According to r2SCAN+rVV10, Nb5MoSb4Te10 (Fmm2) has a formation energy per atom of -0.41 eV per atom.